Simulation summary

| Crystal | Symmetry | Theory | Mean plasma frequency [eV] |
|---|---|---|---|
| Sc3TiNi4 | P4/mmm | r²SCAN, from the Fermi surface | 4.74 |
| RbBa2Bi2O7 | I4/mmm | r²SCAN, from the Fermi surface | 2.37 |
| Sc3ZrN4 | Cmmm | r²SCAN, from the Fermi surface | 5.07 |
| Mg3Ag2 | I4/mmm | r²SCAN+rVV10, from the Fermi surface | 7.70 |
| Ba2N | R-3m | r²SCAN+rVV10, from the Fermi surface | 2.16 |
| HfNb2P | I-4 | r²SCAN, from the Fermi surface | 1.87 |
| K5Bi2Sb2 | C2/m | r²SCAN, from the Fermi surface | 1.17 |
| Y4Co3Cu | Pmm2 | r²SCAN, from the Fermi surface | 1.56 |
| InSn4Bi | C2/m | r²SCAN, from the Fermi surface | 8.44 |
| Sc5Ru | Cmmm | r²SCAN, from the Fermi surface | 1.99 |
| LaTi4N6 | Cmcm | r²SCAN, from the Fermi surface | 2.50 |
| Nb4Ni3 | P6/mmm | r²SCAN, from the Fermi surface | 4.40 |
| Sc2WC2 | C2/c | r²SCAN, from the Fermi surface | 3.07 |
| Ca2CoIn8 | P4/mmm | r²SCAN, from the Fermi surface | 3.60 |
| LaGeBi | Cmcm | r²SCAN+rVV10, from the Fermi surface | 4.71 |
| NbBe2 | P63/mmc | r²SCAN+rVV10, from the Fermi surface | 3.39 |